First-principles data

compound, symmetry, method, C44 [GPa], C55 [GPa], C66 [GPa]
Ni2LaBaGe4, "Amm2, #38", r2SCAN meta-GGA, 57.5, 62.7, 42.5